Calculated properties

Q: What does GGA-PBEsol give for a (11-20)-oriented surface of rhombohedral HfSiC2 in R3m (6.6 Å film)?
A: The theoretical minimum direct band gap is 0.862 eV.